{"compound": "cubic Ga₂Sc₆BC", "space_group": "No. 225", "method": "PBEsol", "bulk modulus [GPa]": 95}
{"compound": "tetragonal SnFe₂Zr₂", "space_group": "No. 127", "method": "r²SCAN", "bulk modulus [GPa]": 115}
{"compound": "Ti4CrFeC4H2", "space_group": "P4mm", "method": "r²SCAN", "bulk modulus [GPa]": 172}
{"compound": "SrFe8Sc4V2O24", "space_group": "P-3m1", "method": "r2SCAN+U", "bulk modulus [GPa]": 162}
{"compound": "orthorhombic HBO₂", "space_group": "No. 29", "method": "r2SCAN+rVV10", "bulk modulus [GPa]": 91}
{"compound": "CuCd2AlSe4", "space_group": "I-42m", "method": "r²SCAN", "bulk modulus [GPa]": 60}
{"compound": "high-pressure δ-V₂O₅", "method": "r²SCAN", "bulk modulus [GPa]": 134, "observed": "V2O5 (Pmmn): bulk modulus 50 GPa"}
{"compound": "Mg2AsN3", "space_group": "Cmc21", "method": "r²SCAN", "bulk modulus [GPa]": 141}